First-principles data

Σ27 (115)[1-10] symmetric tilt grain boundary in CsCl-type RuAl by PBEsol + Landauer transport (remark: the same calculation in r2SCAN missed its lab check on pure metals' clean boundaries; its magnetic state is unsure) → spin-up specific resistance 1.40 fΩ m², RA_↓ 1.40 fΩ m²
Co on the Al site at the Σ3 (111)[1-10] symmetric tilt grain boundary of CsCl-type NiAl, 3.52 solute atoms/nm² by r²SCAN + Landauer transport (remark: this method missed its lab check on pure metals' clean boundaries; what a magnetic solute adds depends strongly on the functional; may not be converged) → spin-up specific resistance 1.85 fΩ m², RA_↓ 2.29 fΩ m²
Si-site Co in the (112)[1-10] symmetric tilt GB of MoSi2 (C11b), 1.22 solute atoms/nm² by r²SCAN + Landauer transport (remark: this method missed its lab check on pure metals' clean boundaries; what a magnetic solute adds depends strongly on the functional; the functionals differ on the solute's moment; may not be converged; sensitive to the cell, as the crystal has few channels) → spin-up specific resistance 46.7 fΩ m², RA_↓ 98.6 fΩ m²
Co segregated at the fcc Rh Σ5 (210)[001] symmetric tilt GB, substitutional at Rh site, 6.19 solute atoms/nm² by r²SCAN + Landauer transport (remark: this method missed its lab check on pure metals' clean boundaries; what a magnetic solute adds depends strongly on the functional; may not be converged) → spin-up specific resistance 1.08 fΩ m², RA_↓ 1.23 fΩ m²
the hcp Ru(0001) / 7.2 F atoms per nm² / CsCl-type RuAl(110) junction, listed from the bottom up, matched at 15:8 surface cells, strained by up to 2%, close-packed rows parallel by LDA + Landauer transport (remark: the same calculation in r2SCAN missed its lab check on sharp joins of pure metals; an idealized interface; its magnetic state is unsure; a lower structure may exist) → spin-up specific resistance 3.73 fΩ m², RA_↓ 3.73 fΩ m²
B20 CoSi(001) / about 10 Å of melt-quenched TaN / B20 CoSi(001) junction, energetically most favorable of 3 small supercell samples, bottom-to-top layer order, in-plane alignment with close-packed rows parallel by r²SCAN + Landauer transport (remark: this method missed its lab check on sharp joins of pure metals; a learned potential made the glass; sensitive to the cell, as the crystal has few channels) → spin-up specific resistance 81.5 fΩ m², RA_↓ 156 fΩ m²
grain-boundary Mn in fcc Cu (Σ13 symmetric tilt, plane (431), axis [-111]), substitutional at Cu site, 1.02 solute atoms/nm² by LDA + Landauer transport (remark: the same calculation in r2SCAN missed its lab check on pure metals' clean boundaries; the functionals differ widely on the added resistance; what a magnetic solute adds depends strongly on the functional; may not be converged) → spin-up specific resistance 0.294 fΩ m², RA_↓ 0.395 fΩ m²
Mn at the Σ11 (113)[1-10] symmetric tilt grain boundary in fcc Ir, substituting for Ir, 8.16 solute atoms per nm² by PBEsol + Landauer transport (remark: the same calculation in r2SCAN missed its lab check on pure metals' clean boundaries; what a magnetic solute adds depends strongly on the functional; may not be converged) → spin-up specific resistance 0.788 fΩ m², RA_↓ 1.40 fΩ m²
the (20-21)[1-210] symmetric tilt grain boundary in hcp Ti by PBEsol + Landauer transport (remark: the same calculation in r2SCAN missed its lab check; the boundary changed form in its last relaxation; its magnetic state is unsure) → spin-up specific resistance 3.64 fΩ m², RA_↓ 3.64 fΩ m²
fcc Ir(111)–B20 CoSi(001) contact, stacking from bottom to top, 15:5 coincidence cell, strain ≤ 1%, close-packed rows rotated by 3° from one crystal to the next by LDA + Landauer transport (remark: the same calculation in r2SCAN missed its lab check on sharp joins of pure metals; an idealized interface; sensitive to the cell, as the crystal has few channels; its magnetic state is unsure) → spin-up specific resistance 32.2 fΩ m², RA_↓ 32.3 fΩ m²
Σ5 (210)[001] symmetric tilt grain boundary of Cu3Au-type Al3Sc with substitutional Mn on Sc sites, 2.68 solute atoms/nm² by PBEsol + Landauer transport (remark: the same calculation in r2SCAN missed its lab check on pure metals' clean boundaries; what a magnetic solute adds depends strongly on the functional; may not be converged) → spin-up specific resistance 4.07 fΩ m², RA_↓ 3.62 fΩ m²
D022 Al3Nb(112) / 7.3 O atoms per nm² / D022 Al3Nb(112) junction, written bottom/top, close-packed rows ∥, the two leads aligned with each other by PBEsol + Landauer transport (remark: the same calculation in r2SCAN missed its lab check on sharp joins of pure metals; an idealized interface; sensitive to the cell, as the crystal has few channels; its magnetic state is unsure) → spin-up specific resistance 20.1 fΩ m², RA_↓ 24.1 fΩ m²
the fcc Rh(111) / B20 CoSi(001) junction, listed from the bottom up, matched at 15:5 surface cells, strained by up to 1.6%, each crystal's close-packed rows turned from the last one's by 3° by PBEsol + Landauer transport (remark: the same calculation in r2SCAN missed its lab check on sharp joins of pure metals; an idealized interface; sensitive to the cell, as the crystal has few channels; its magnetic state is unsure) → spin-up specific resistance 34.4 fΩ m², RA_↓ 34.4 fΩ m²
bcc Mo(110) / 9 atomic planes of O-terminated monoclinic MoO2(010) / bcc Mo(110) junction, lowest layer named first, shared in-plane supercell holding 12:3:12 surface cells, peak strain 2.8%, angle between close-packed rows across the lower interface 12°, across the upper 12° by r²SCAN + Landauer transport (remark: this method missed its lab check on sharp joins of pure metals; an idealized interface; a layer is distorted or partly rebuilt; a lower structure may exist) → spin-up specific resistance 9.78 fΩ m², RA_↓ 9.41 fΩ m²
Mn at the (10-13)[1-210] symmetric tilt grain boundary in hcp Ru, substituting for Ru, 1.5 solute atoms per nm² by r²SCAN + Landauer transport (remark: this method missed its lab check on pure metals' clean boundaries; the functionals differ widely on the added resistance; what a magnetic solute adds depends strongly on the functional; may not be converged) → spin-up specific resistance 0.713 fΩ m², RA_↓ 0.736 fΩ m²
the D022 Al3Ti(112) / 7.3 O atoms per nm² / D022 Al3Ti(112) junction, listed from the bottom up, close-packed rows parallel, the two leads aligned by r²SCAN + Landauer transport (remark: this method missed its lab check on sharp joins of pure metals; an idealized interface; it has moments that may be an artifact; a lower structure may exist) → spin-up specific resistance 3.62 fΩ m², RA_↓ 3.62 fΩ m²